r2SCAN predicts that trigonal Cr₄Zn₂CAs (P3̄m1) (remark: doubtful) has a ΔEf of 0.16 eV per atom.
PBEsol gives orthorhombic Ti₂VAu (Ama2) a ΔEf of -0.32 eV per atom.